Task: estimate the HSE06 hybrid DFT result for interstitial H near the SiO2/Si0.5Ge0.5(001) interface, with the Si0.5Ge0.5 strained to Si (in Si0.5Ge0.5, 2.1 Å from interface 1, bonds to 2 Si in charge state +1, to 1 Si in charge state -1) (remark: one site in one model; a metastable level; includes a wider rearrangement of the stack; this method missed its lab check).
Answer: trap energy ET − EV for the +1/0 transition, with respect to the Si0.5Ge0.5 valence band 0.50 eV, distance below the Si0.5Ge0.5 CBM of the Fermi level at which charge states +1 and 0 have equal formation energy 0.24 eV, Et − Ev (+1/0), a-SiO2 4.49 eV and E_CBM(a-SiO2) − ε(+1/0) 2.98 eV